Simulation summary

Y3GeS2 (space group P-3m1) / r²SCAN / electronic DOS in a window of about ±0.2 eV centered on the Fermi energy 0.288 states/eV per atom / free-carrier plasma energy averaged over all directions 3.842 eV / in-plane Drude plasma frequency 3.961 eV / intraband plasma energy for polarisation parallel to the c axis 3.593 eV / product of resistivity and electron mean free path, averaged over directions 22.46 10⁻¹⁶ Ω m² / product of resistivity and electron mean free path in the ab plane 21.20 10⁻¹⁶ Ω m²
Ce2Zn2Al4SiGe (space group Amm2) / PBEsol+SOC / electronic DOS in a window of about ±0.2 eV centered on the Fermi energy 1.612 states/eV per atom / max. atomic spin moment ms 0.304 μ_B / magnitude of the largest atomic orbital magnetic moment 0.253 μ_B
W2MnRu (space group Fm-3m) / PBEsol / electronic DOS in a window of about ±0.2 eV centered on the Fermi energy 1.397 states/eV per atom / spin polarization near the Fermi level 42.28 % / max. atomic spin moment ms 1.365 μ_B
BaIrGa2 (space group R-3m) / vdW-DF3-opt2 / electronic DOS in a window of about ±0.2 eV centered on the Fermi energy 0.720 states/eV per atom / average electron speed at the Fermi level 5.135 10⁵ m/s
BaAg3Pb (space group I4mm) / PBEsol / electronic DOS in a window of about ±0.2 eV centered on the Fermi energy 0.480 states/eV per atom
MAX-phase Ti2AlN, shear strain of +2.25% between the [0001] and [11-20] directions / HSE06 / electronic DOS in a window of about ±0.2 eV centered on the Fermi energy 0.358 states/eV per atom / energy relative to the unstrained structure 2.816 meV atom⁻¹ / shear stress σs 3.130 GPa
L12 Pt3Cd / PBEsol / electronic DOS in a window of about ±0.2 eV centered on the Fermi energy 0.975 states/eV per atom
Sr3In2SnGe (space group Imm2), on the lattice of Sr3Al2SnGe / r2SCAN+SOC / electronic DOS in a window of about ±0.2 eV centered on the Fermi energy 0.268 states/eV per atom
Ti3ZnAl3Si2 (space group P-62m) / HSE06 / electronic DOS in a window of about ±0.2 eV centered on the Fermi energy 0.506 states/eV per atom
PdAuIn2 (space group P4/mmm) / r2SCAN+rVV10 / electronic DOS in a window of about ±0.2 eV centered on the Fermi energy 0.257 states/eV per atom / average electron speed at the Fermi level 10.93 10⁵ m/s
Sc3As2S (space group Immm), (100) biaxial strain, ε = -2% / vdW-DF-cx (remark: doubtful: the average over energy may be far from the value at the Fermi level itself, and can even change the other way) / electronic DOS in a window of about ±0.2 eV centered on the Fermi energy 0.302 states/eV per atom
Mg3Pt2Au (space group P4/mmm) / OFR2 / electronic DOS in a window of about ±0.2 eV centered on the Fermi energy 0.248 states/eV per atom
CaMgAu2In2 (space group P-3m1), on the lattice of SrMgAu2In2 / PBEsol / electronic DOS in a window of about ±0.2 eV centered on the Fermi energy 0.384 states/eV per atom
VInO2 (space group R-3m) / WC / electronic DOS in a window of about ±0.2 eV centered on the Fermi energy 0.867 states/eV per atom / average electron speed at the Fermi level 1.845 10⁵ m/s / spin polarization near the Fermi level 85.01 % / max. atomic spin moment ms 1.325 μ_B
TaPdCu (space group P-6m2) / LDA / electronic DOS in a window of about ±0.2 eV centered on the Fermi energy 0.662 states/eV per atom / average electron speed at the Fermi level 4.852 10⁵ m/s
Cu3O (space group P6322), on the lattice of Cu3N / PBEsol / electronic DOS in a window of about ±0.2 eV centered on the Fermi energy 0.198 states/eV per atom